Computed values

Li2PtIn [F-43m] by PBEsol => a-axis length 6.2933 Å
gaseous P(SH)3, name: tris(sulfanyl)phosphine by ωB97M-V//ωB97X-D3(BJ) => sulfur 3p content of the orbital vacated by vertical electron removal 68 %, phosphorus 3p content of the orbital vacated by vertical electron removal 22 %, phosphorus 3s content of the orbital vacated by vertical electron removal 9 %, RMS radius of the orbital vacated by vertical ionization 2.1 Å